Calculations on MgTiO3 (space group C2/m) with GGA-PBE yield a calculated smallest direct gap of 3.858 eV. As measured, MgTiO3 (R-3) has a band gap of 3.7 eV (298 K).

Calculations on the (11-20) surface of In2BAs3 (space group P3m1) (6.1 Å film) with GGA-PBE yield a calculated smallest direct gap of 0.470 eV.

With GGA-PBEsol, we obtain for InGaPAs (11-20) (space group P3m1) (4.1 Å thick film) a calculated smallest direct gap of 1.731 eV.

With HSE06 hybrid DFT, we obtain for 4H-Ge (0001) (space group P63/mmc) (13.2 Å thick hydrogen-passivated film) a calculated smallest direct gap of 0.948 eV.

Calculations on ordered In0.5Ga0.5P (11-20) (space group P3m1) (8.0 Å thick film) with r2SCAN meta-GGA yield a calculated smallest direct gap of 2.147 eV. In experiments on bulk In0.5Ga0.5P (alloy, F-43m), the band gap is 1.9 eV (298 K, direct, random alloy (disordered Ga/In)).

Calculations on ordered HgSe0.5Te0.5 (11-20) (space group P3m1) (8.8 Å thick film) with HSEsol yield a calculated smallest direct gap of 1.448 eV.

Calculations on B1 AgBr (001) (5.8 Å thick film) with HSE06@PBE yield a calculated smallest direct gap of 3.388 eV. In the lab, bulk AgBr (phase not stated) shows a smallest direct gap of 4.44 eV (4.2 K, exciton peak plus binding energy, optical absorption).

Calculations on a sheet of GeBi2Te4 (space group R-3m) (2 layers) with HSEsol yield a calculated smallest direct gap of 0.983 eV. Measurements on bulk GeBi2Te4 (R-3m) find a band gap of 0.18 eV.

Calculations on the (11-20) surface of Pb3SSe2 (space group P-3m1) (8.7 Å film) with r2SCAN meta-GGA yield a calculated smallest direct gap of 1.559 eV.

With HSE06 hybrid DFT, we obtain for Sc3In2GaN6 (010) (space group C2/m) (9.6 Å thick film) a calculated smallest direct gap of 1.638 eV.

With r2SCAN meta-GGA, we obtain for NaI (110) (space group Fm-3m) (6.8 Å thick film) a calculated smallest direct gap of 3.664 eV. As measured, bulk NaI (rock salt, Fm-3m) has a band gap of 5.9 eV (mostly low-temperature values).

With HSE06@PBE, we obtain for Al2O3 (11-20) (space group R3m) (6.0 Å thick film) a calculated smallest direct gap of 5.873 eV. Experiment gives bulk Al2O3 (α, R-3c) a band gap of 8.8 eV (300 K).